First-principles data

Task: estimate the PBEsol result for BaMgS2 (Pmmn, No. 59).
Answer: calculated band gap Eg 2.18 eV

Task: estimate the PET-MAD-S 1.6 (machine-learned potential) result for V10NbW (P2/m, No. 10).
Answer: energy difference ΔE with respect to the C2/m ordered configuration -3.407 meV/atom